Simulation summary

Q: What does r2SCAN give for the (110) face of Ta-Ga-Sn compound Ta5GaSn2 (I4/mcm)?
A: The surface energy is 1.90 J m-2.